DFT results

Within HSE06 on r²SCAN geometries, a Ga atom (with a share of the trapped electrons; neighbours O at 1.87, 1.88 and 1.92 Å; nearest metal Ga at 2.40 Å; 4.55 Å from the defect) at an O vacancy holding one H (charge -1; as H on metal; the missing O was bonded to 1 In and 2 Ga; nearest metals Ga at 1.6 Å, In at 2.1 Å, Ga at 2.5 Å, Zn at 3.4 Å and In at 3.5 Å) in low-density amorphous InGaZnO4 (5.53 g/cm³) (remark: such values missed their lab check; a learned potential made the glass; metals trap two of the electrons, and in HSE06 such forms are almost never as stable as charge +1; includes a lasting rearrangement of the glass) is found to have a C_Q (e²qQ/h) of ⁷¹Ga of -24.8 MHz and an electric field gradient asymmetry parameter of 0.61.